[r²SCAN] tetragonal AuPdCa2N (#123): mean atomic volume = 19.0 Å³/atom
[r²SCAN] monoclinic BiPt2BaAs (#11): mean atomic volume = 24.9 Å³/atom
[r2SCAN+rVV10] C10H18Cl3N2O5Tb (P-1): mean atomic volume = 10.4 Å³/atom
[r²SCAN] SrCa2LaAg4 (R-3m): mean atomic volume = 26.9 Å³/atom
[r2SCAN+rVV10] monoclinic ZnBaAs (#12): mean atomic volume = 28.9 Å³/atom
[r²SCAN] TlTiF5 (Imma): mean atomic volume = 17.2 Å³/atom
[r²SCAN] TiRuPt (Amm2): mean atomic volume = 14.7 Å³/atom
[r²SCAN] monoclinic PdHgP2O7 (#15): mean atomic volume = 13.9 Å³/atom